Y5Au4Al (P4/mmm), (101) surface, 10.5 Å film / HSE06 (remark: doubtful: it includes the strain energy of another functional's geometry) / γ_surf: 1.37 J/m2
Nb8V2Mo (C2/m) / MACE-MPA-0 (machine-learned potential) / average volume per atom: 17.2 Å³ per atom
PdAu2Sn4 (C2/m) / MACE-MPA-0 (machine-learned potential) / average volume per atom: 23.9 Å³ per atom
NaH3ZnO3 (100) (P42bc), film 10.7 angstroms in thickness / HSE06 / γ_surf: 0.46 J/m2
VW2Fe4Ga (Pmmm) / PBEsol / formation energy referenced to the Pmmm phases of V3Fe4Ga and W3Fe4Ga: 23.82 meV per atom / Poisson's ratio from the Hill-averaged bulk and shear moduli: 0.363 / speed of sound (longitudinal, polycrystalline): 5.409 km s⁻¹ / transverse sound velocity v_t of the polycrystalline aggregate: 2.507 km s⁻¹ / θ_D from the mean sound velocity: 363.9 K
MgScCuZn (F-43m) / PBEsol / average volume per atom: 16.3 Å³ per atom
BaGa2Ge2 (Cmcm) / PET-MAD-S 1.6 (machine-learned potential) / average volume per atom: 24.1 Å³ per atom
Co3Ni2ZnSi9 (C2/c), far configuration / PBEsol (remark: doubtful: the cell, or its vacuum, may be too small for this result) / pair binding energy (negative = bound): 0.190 eV
ZrFe2Si (Fm-3m), neutral V_Zr, 32-atom host supercell / AM05 (remark: doubtful: the moment doesn't fit the electron count, so bands are partly filled on this k-mesh) / net μ_spin per cell: 17.87 μ_B / largest atomic spin magnetic moment: 1.978 μ_B
Hf2TiSe6 (P-31m), atomically thin sheet, 2-layer slab / LDA (remark: doubtful: the gap is so narrow that the bands may be crossed or inverted) / calculated direct band gap: 0.541 eV
GeSi5 (P63mc), neutral Si vacancy (site 3 of 5), 48-atom cell, Ge-rich / LDA (remark: doubtful: it includes the strain energy of another functional's geometry) / E_f: 2.76 eV
Sc2HfPd3Ge3 (Amm2) / optPBE-vdW / average DOS within approximately ±0.2 eV of the Fermi level: 0.630 states/eV per atom
HfTiP (P31m), neutral P vacancy (next to 6 Hf and 3 Ti), 27-atom cell, from the pure elements / r2SCAN / E_f: 4.76 eV
Ti3Ta2C4 (001) (C2/m), film 6.5 angstroms in thickness / HSE06 / WF: 3.74 eV
TaRhCoZn (I-4m2), neutral Zn_Rh, 32-atom host supercell / HSE06 / average DOS within approximately ±0.4 eV of the Fermi level: 0.333 states/eV per atom
Pd6ZnSi (100) (I4/mmm), film 4.0 angstroms in thickness / HSE03 / calculated band gap E_g: 0.00 eV